Within r2SCAN meta-GGA, the (100) surface of Ag3TaTe4 (silver tantalum telluride) in P-43m, cubic (remark: may be polar) is found to have a surface energy of 0.38 J/m2.

the Sc3AsTe2(01-12) surface in R-3m, rhombohedral was studied in r2SCAN meta-GGA, where its ΔE_ads of undissociated NH3 at the r²SCAN level equals -1.15 eV.